oxygen vacancy with 2 incorporated fluorine atoms near the interface of amorphous HfO2 on amorphous In2O3 (at a depth of 0.6 Å in amorphous In2O3 from interface 1) was studied in HISS (remark: one site in one model; a metastable level in HSE06; involves a charge at which the stack's own anions bond to each other; the same calculation in HSE06 missed its lab check), where its (+2/+1) charge transition level above the a-In2O3 VBM equals 1.62 eV.